With r²SCAN, we obtain for rhombohedral InAl4N2P3 (R3m, No. 160) an E_f of -0.6 eV per atom.

Calculations on Sn substituting for Ga in In3GaTeSe3 (R3m) (1 in 4) with optPBE-vdW (remark: doubtful: the moment doesn't fit the electron count, so bands are partly filled on this k-mesh) yield a net spin magnetization integrated over the cell of 0.692 Bohr magnetons and a largest atomic spin magnetic moment of 0.112 Bohr magnetons.

With LDA, we obtain for the tetragonal CaLa4N4(101) surface (I4/m, No. 87) (8.9 Å thick) a D(E) averaged from about 0.2 eV below to about 0.2 eV above EF of 0.669 states/eV per atom.

Calculations on tetragonal TiCrN (P4/nmm, No. 129) with PBEsol+DMFT yield a largest persistent d-electron local moment in the paramagnet of 0.219 Bohr magnetons and a largest unscreened (instantaneous) d-shell local moment of 1.950 Bohr magnetons.

Calculations on a thin (010)-oriented layer of Hf2S3 (about 11 Å thick, with tellurium in place of the outermost sulfur) with vdW-DF3-opt2 yield a D(E) averaged from about 0.2 eV below to about 0.2 eV above EF of 0.381 states/eV per atom.

With r²SCAN, we obtain for SnCdSTe (Pmmn) a volume per atom of 26 A^3/atom.

Calculations on the (010) surface of Ge5Si3C2 (Imm2) (3.6 Å film) with LDA yield an electron work function of 4.5 eV.

With GGA-PBEsol, we obtain for Pb substituting for Sc in thortveitite-type Sc2Ge2O7 (C2/m) (1 in 6) a net spin magnetization integrated over the cell of 0.999 Bohr magnetons and a largest atomic spin magnetic moment of 0.182 Bohr magnetons.

With LDA, we obtain for the tetragonal CuZrP2(100) surface (P4/nmm, No. 129) (8.9 Å thick) an electron work function of 4.8 eV.

With r²SCAN, we obtain for monoclinic Fe3Si4 (C2/m, No. 12) a minimum interatomic distance of 2.337 Å.

With GGA-PBEsol, we obtain for Al2PBi (I-42d) an E_f of -0.2 eV per atom.

With EV93, we obtain for the monoclinic MgPt2Si2(010) surface (C2/m, No. 12) (10.3 Å thick) a D(E) averaged from about 0.2 eV below to about 0.2 eV above EF of 0.378 states/eV per atom.